Simulation summary

compound & symmetry & system & observed & functional & remark & heat of formation [eV atom⁻¹] \\
\hline
YGaN2 (yttrium gallium nitride) & R-3m & - & - & DFT (PBEsol) & - & -0.9 \\
TaWS2Se2 & P-6m2 & - & - & DFT (PBE) & doubtful: it includes the strain energy of another functional's geometry & -0.8 \\
B2NSb & P-6m2 & - & - & optB88-vdW & - & 1.5 \\
Mg6As3Bi & R-3m & - & - & WC & doubtful: it includes the strain energy of another functional's geometry & -0.4 \\
ordered Cd0.25Zn0.75S0.875Se0.125 & P3m1 & - & - & PW91 & doubtful: it includes the strain energy of another functional's geometry & -0.7 \\
NbRu2Ti & Fm-3m & - & - & DFT (PBE) & - & -0.5 \\
rhombohedral BTO & R3m & - & BaTiO3 (P4mm): formation enthalpy = -1659.8 kJ/mol (298 K) & r2SCAN meta-GGA & - & -3.4 \\
SbIn2Bi3 & P-6m2 & - & - & PET-OMAD-S (machine-learned potential) & - & 0.1 \\
HfWSe2Te2 & - & atomically thin sheet & - & PET-OMat-S (machine-learned potential) & - & -0.5 \\
ordered Ta0.5Nb0.5WS4 & P-6m2 & - & - & vdW-DF-C09 & - & -1.3 \\
Ba2PbNbO6 (barium lead niobium oxide) & P4/mmm & - & - & DFT (PBEsol) & - & -2.5 \\
ordered AlP0.25Sb0.75 & Pmm2 & - & - & DFT (PBEsol) & - & -0.2 \\
ordered In1.5Ga0.5NAs & P3m1 & - & - & r2SCAN meta-GGA & doubtful: it includes the strain energy of another functional's geometry & -0.1 \\
HfV3Mn12 intermetallic & Pmm2 & - & - & DFT (PBE) & - & 0.1 \\
GeBiSbSe4 & - & atomically thin sheet & - & PET-OMAD-S (machine-learned potential) & - & -0.3 \\
Cs2Ag2Br5I & Fmm2 & - & - & PET-OMat-S (machine-learned potential) & - & -1.0 \\
CuFeSeTe & Pmm2 & - & - & DFT (PBE) & doubtful: it includes the strain energy of another functional's geometry & -0.1 \\
SrAl2HfO6 & R32 & - & - & DFT (PBEsol) & - & -3.1 \\
Ba2HfO4 (barium hafnium oxide) & I4/mmm & - & - & PW91 & doubtful: it includes the strain energy of another functional's geometry & -3.2 \\
Sr3HfF10 (strontium hafnium fluoride) & Pmmm & - & - & DFT (PBE) & - & -3.8 \\
Cu6Cr2O8BrCl & P4mm & - & - & DFT-LDA & - & -1.1 \\
ordered W0.25Mo0.75Te2 & Pmm2 & - & - & DFT (PBE) & doubtful: it includes the strain energy of another functional's geometry & -0.2 \\
TiMoGe (titanium molybdenum germanide) & P-62m & - & - & PET-OMat-S (machine-learned potential) & - & -0.4 \\
magnesium tin nitride (MgSnN2) & R3m & - & - & DFT (PBE) & - & -0.2 \\